Computed values

We ran r²SCAN on Pd15Sn4Te [P4/mmm] and found that its n(Pd 4d) per atom summed over filled states is 9.4, its mean energy of the filled palladium 4d states measured from the Fermi level is -2.94 eV, its n(Sn 5s) per atom summed over filled states is 1.4, its mean energy of the filled tin 5s states measured from the Fermi level is -7.83 eV, its n(Sn 5p) per atom summed over filled states is 2.4 and its mean energy of the filled tin 5p states measured from the Fermi level is -4.48 eV.
When AuNaCl6 [C2/m] is calculated with r²SCAN+rVV10, the n(Au 5d) per atom summed over filled states is 9.0, the centre of gravity of the occupied Au 5d states with respect to the top of the valence band is -3.60 eV, the n(Cl 3p) per atom summed over filled states is 5.3 and the centre of gravity of the occupied Cl 3p states with respect to the top of the valence band is -2.05 eV.
When La3AsO7 [Cmcm] is calculated with r²SCAN, the n(As 4p) per atom summed over filled states is 1.2, the centre of gravity of the occupied As 4p states with respect to the top of the valence band is -4.64 eV, the n(O 2p) per atom summed over filled states is 4.8 and the centre of gravity of the occupied O 2p states with respect to the top of the valence band is -1.78 eV.
We ran r²SCAN on TcCsH2F8 [P-1] and found that its n(Cs 5p) per atom summed over filled states is 6.0, its centre of gravity of the occupied Cs 5p states with respect to the top of the valence band is -5.46 eV, its n(Tc 4d) per atom summed over filled states is 4.2, its centre of gravity of the occupied Tc 4d states with respect to the top of the valence band is -4.54 eV, its n(H 1s) per atom summed over filled states is 0.3 and its centre of gravity of the occupied H 1s states with respect to the top of the valence band is -7.10 eV.
We ran r²SCAN+rVV10 on IrCrTe4 [C2/m] and found that its n(Te 5p) per atom summed over filled states is 4.2 and its mean energy of the filled tellurium 5p states measured from the Fermi level is -3.05 eV.
When GaMoTi [I4/mmm] is calculated with r²SCAN, the n(Ga 4p) per atom summed over filled states is 2.5 and the mean energy of the filled gallium 4p states measured from the Fermi level is -2.53 eV.
We ran r²SCAN+U on lithiomarsturite (LiCa2Mn2Si5O15H) and found that its n(O 2p) per atom summed over filled states is 5.2 and its centre of gravity of the occupied O 2p states with respect to the top of the valence band is -4.22 eV.
When C14H4S12 [P-1] is calculated with r²SCAN+rVV10, the n(C 2p) per atom summed over filled states is 3.0, the n(H 1s) per atom summed over filled states is 0.6, the centre of gravity of the occupied H 1s states with respect to the top of the valence band is -8.11 eV, the n(S 3p) per atom summed over filled states is 3.9 and the centre of gravity of the occupied S 3p states with respect to the top of the valence band is -5.35 eV.
When Cs2Sb2B2O7 [P-3m1] is calculated with r²SCAN, the n(B 2p) per atom summed over filled states is 1.0, the centre of gravity of the occupied B 2p states with respect to the top of the valence band is -5.22 eV, the n(O 2p) per atom summed over filled states is 5.0 and the centre of gravity of the occupied O 2p states with respect to the top of the valence band is -2.51 eV.
When PdNiCsF6 [C2] is calculated with r²SCAN+U, the n(Cs 5p) per atom summed over filled states is 6.0, the centre of gravity of the occupied Cs 5p states with respect to the top of the valence band is -6.15 eV, the n(Ni 3d) per atom summed over filled states is 8.1, the centre of gravity of the occupied Ni 3d states with respect to the top of the valence band is -2.60 eV, the n(Pd 4d) per atom summed over filled states is 7.9 and the centre of gravity of the occupied Pd 4d states with respect to the top of the valence band is -3.03 eV.
When SrTi2O5 [Cmcm] is calculated with r²SCAN, the n(Ti 3d) per atom summed over filled states is 1.9, the centre of gravity of the occupied Ti 3d states with respect to the top of the valence band is -3.21 eV, the n(O 2p) per atom summed over filled states is 5.0 and the centre of gravity of the occupied O 2p states with respect to the top of the valence band is -2.29 eV.
When GaMg2SrSi [I4mm] is calculated with r²SCAN, the n(Ga 4s) per atom summed over filled states is 1.5, the mean energy of the filled gallium 4s states measured from the Fermi level is -6.49 eV, the n(Ga 4p) per atom summed over filled states is 3.3, the mean energy of the filled gallium 4p states measured from the Fermi level is -2.04 eV, the n(Si 3p) per atom summed over filled states is 4.0 and the mean energy of the filled silicon 3p states measured from the Fermi level is -2.36 eV.
We ran r²SCAN+rVV10 on CuAgTl2Se4 [I-4] and found that its n(Tl 6s) per atom summed over filled states is 1.3, its mean energy of the filled thallium 6s states measured from the Fermi level is -6.71 eV, its n(Tl 6p) per atom summed over filled states is 1.5, its n(Ag 4d) per atom summed over filled states is 9.8, its mean energy of the filled silver 4d states measured from the Fermi level is -3.74 eV and its n(Cu 3d) per atom summed over filled states is 9.7.
When TlLi2Sb [Fm-3m] is calculated with r²SCAN, the n(Tl 6s) per atom summed over filled states is 1.8, the centre of gravity of the occupied Tl 6s states with respect to the top of the valence band is -5.91 eV, the n(Tl 6p) per atom summed over filled states is 1.8, the n(Sb 5s) per atom summed over filled states is 1.7, the centre of gravity of the occupied Sb 5s states with respect to the top of the valence band is -8.81 eV and the n(Sb 5p) per atom summed over filled states is 4.0.
When BiYLi2Te4 [P2/m] is calculated with r²SCAN+rVV10, the n(Te 5p) per atom summed over filled states is 4.7 and the centre of gravity of the occupied Te 5p states with respect to the top of the valence band is -1.89 eV.
We ran r²SCAN on TaLaNaKO5 [P4/nmm] and found that its n(K 3p) per atom summed over filled states is 6.0, its centre of gravity of the occupied K 3p states with respect to the top of the valence band is -12.47 eV, its n(La 5d) per atom summed over filled states is 1.1, its centre of gravity of the occupied La 5d states with respect to the top of the valence band is -2.32 eV, its n(La 4f) per atom summed over filled states is 0.2 and its centre of gravity of the occupied La 4f states with respect to the top of the valence band is -1.11 eV.
We ran r²SCAN on Sc3CSF [P21/m] and found that its n(Sc 3d) per atom summed over filled states is 1.6, its mean energy of the filled scandium 3d states measured from the Fermi level is -2.88 eV, its n(C 2p) per atom summed over filled states is 3.5, its mean energy of the filled carbon 2p states measured from the Fermi level is -2.57 eV, its n(S 3p) per atom summed over filled states is 4.8 and its mean energy of the filled sulfur 3p states measured from the Fermi level is -4.68 eV.
When LaMgPt [Pnma] is calculated with r²SCAN, the n(La 5d) per atom summed over filled states is 2.4, the mean energy of the filled lanthanum 5d states measured from the Fermi level is -2.38 eV, the n(La 4f) per atom summed over filled states is 0.2, the mean energy of the filled lanthanum 4f states measured from the Fermi level is -2.05 eV, the n(Pt 5d) per atom summed over filled states is 9.1 and the mean energy of the filled platinum 5d states measured from the Fermi level is -3.44 eV.
We ran r²SCAN on ZnHf2Ge4 [Cmcm] and found that its n(Ge 4p) per atom summed over filled states is 2.9 and its mean energy of the filled germanium 4p states measured from the Fermi level is -4.07 eV.
When Zn2Rh3Sc [P-3m1] is calculated with r²SCAN, the n(Sc 3d) per atom summed over filled states is 1.9, the mean energy of the filled scandium 3d states measured from the Fermi level is -2.51 eV, the n(Rh 4d) per atom summed over filled states is 8.6, the mean energy of the filled rhodium 4d states measured from the Fermi level is -2.15 eV, the n(Zn 3d) per atom summed over filled states is 10 and the mean energy of the filled zinc 3d states measured from the Fermi level is -6.78 eV.
We ran r²SCAN on MnCa2N3 [C2/c] and found that its n(Mn 3d) per atom summed over filled states is 5.1, its centre of gravity of the occupied Mn 3d states with respect to the top of the valence band is -4.09 eV, its n(N 2p) per atom summed over filled states is 4.4 and its centre of gravity of the occupied N 2p states with respect to the top of the valence band is -3.37 eV.
We ran r²SCAN+rVV10 on IrLa2Br [R-3m] and found that its n(Br 4p) per atom summed over filled states is 5.4 and its mean energy of the filled bromine 4p states measured from the Fermi level is -5.72 eV.
We ran r²SCAN on AlFr3H6 [Fm-3m] and found that its n(Al 3p) per atom summed over filled states is 2.2, its centre of gravity of the occupied Al 3p states with respect to the top of the valence band is -2.21 eV, its n(H 1s) per atom summed over filled states is 1.4 and its centre of gravity of the occupied H 1s states with respect to the top of the valence band is -1.69 eV.
We ran r²SCAN on IrMn3Si [P213] and found that its n(Mn 3d) per atom summed over filled states is 5.6, its mean energy of the filled manganese 3d states measured from the Fermi level is -3.20 eV, its n(Ir 5d) per atom summed over filled states is 8.2, its mean energy of the filled iridium 5d states measured from the Fermi level is -3.85 eV, its n(Si 3p) per atom summed over filled states is 3.3 and its mean energy of the filled silicon 3p states measured from the Fermi level is -4.73 eV.